DFT results

amorphous SiO2 with 4.1 OH per nm², reaction O-H* + RuCp2 → O-Ru(C5H5)* + CpH (RuCp2 = bis(cyclopentadienyl)ruthenium) at a full inhibitor layer of butylphosphonic acid (bound by BuPO3H2 + OH* → PC4H10O3* + H2O; 3.4 per nm²), less one molecule per cell,, 1.45 nm² cell, gas at 10 Pa
functional: transition-state theory on optB88-vdW//r2SCAN+rVV10
remark: not checked against measurements; an unconfirmed saddle; one patch of a glass that a learned potential made; the separated products may be too high; the slab has a lower form; with estimated vibrations
log10 of the net rate per site in s⁻¹ at 150 °C, ignoring competing reactions: -16.1
log10 of the net rate per site in s⁻¹ at 250 °C, ignoring competing reactions: -11.0
log10 of the net rate per site in s⁻¹ at 350 °C, ignoring competing reactions: -9.0

amorphous Al2O3 with 7.2 OH per nm², reaction SiMe2(nOct)(NMe2) → SiMe2(nOct)* + NMe2* (SiMe2(nOct)(NMe2) = (dimethylamino)dimethyl(octyl)silane), 2.22 nm² cell, gas at 10 Pa
functional: transition-state theory on HSE06-D3(BJ)//r2SCAN+rVV10
remark: r2SCAN+rVV10 missed its lab check on sticking probabilities; a lower path may exist; crowded by its periodic images; one patch of a glass that a learned potential made; other bonds change too; the product can fall back, so it assumes a further step that takes 1 s; the slab has a lower form; with estimated vibrations
log10 of the net rate per site in s⁻¹ at 150 °C, ignoring competing reactions: -12.9
log10 of the net rate per site in s⁻¹ at 250 °C, ignoring competing reactions: -11.4
log10 of the net rate per site in s⁻¹ at 350 °C, ignoring competing reactions: -12.5
log10 of the net rate per site in s⁻¹ at 450 °C, ignoring competing reactions: -13.3

a-Si3N4 slab terminated by NH2 (4.3 nm⁻²) and NH (4.3 nm⁻²), reaction N-H* + MoO2Cl2 → N-MoO2Cl* + HCl at a full inhibitor layer of trichloro(propyl)silane (bound by Si(nPr)Cl3 + H* → SiC3H7Cl2* + HCl; 2.6 per nm²), less one molecule per cell,, 1.16 nm² cell, gas at 10 Pa
functional: transition-state theory on r2SCAN+rVV10
remark: not checked against measurements; from a constrained structure, not a true saddle; its edge-sharing tetrahedra may be unusually reactive; one patch of a glass that a learned potential made; the slab has a lower form; with estimated vibrations
log10 of the net rate per site in s⁻¹ at 250 °C, ignoring competing reactions: -3.9
log10 of the net rate per site in s⁻¹ at 400 °C, ignoring competing reactions: -3.1
log10 of the net rate per site in s⁻¹ at 550 °C, ignoring competing reactions: -2.6

bare (0001) face of ruthenium, reaction C2H3O2* → CH3* + CO2 at a full inhibitor layer of acetic acid (bound by AcOH → C2H3O2* + ½ H2; 7.6 per nm²), 1.57 nm² cell
functional: transition-state theory on rev-vdW-DF2//r2SCAN+rVV10
remark: r2SCAN+rVV10 missed its lab check on layers' densities and losses; faster ways of decomposing weren't searched; other bonds change too; with estimated vibrations
log10 of the net rate per site in s⁻¹ at 150 °C, ignoring competing reactions: -22.6
log10 of the net rate per site in s⁻¹ at 250 °C, ignoring competing reactions: -15.8
log10 of the net rate per site in s⁻¹ at 350 °C, ignoring competing reactions: -11.2
log10 of the net rate per site in s⁻¹ at 450 °C, ignoring competing reactions: -7.8

W(110), with half a layer of O in threefold hollows (2×1), reaction Hf(NEtMe)4 → Hf(NEtMe)3* + NEtMe* (Hf(NEtMe)4 = tetrakis(ethylmethylamido)hafnium), 1.13 nm² cell, gas at 10 Pa
functional: transition-state theory on r2SCAN+rVV10
remark: this method missed its lab check on sticking probabilities; crowded by its periodic images; the product can fall back, so it assumes a further step that takes 1 s
log10 of the net rate per site in s⁻¹ at 150 °C, ignoring competing reactions: 4.1
log10 of the net rate per site in s⁻¹ at 250 °C, ignoring competing reactions: 4.1
log10 of the net rate per site in s⁻¹ at 350 °C, ignoring competing reactions: 4.0
log10 of the net rate per site in s⁻¹ at 450 °C, ignoring competing reactions: 3.5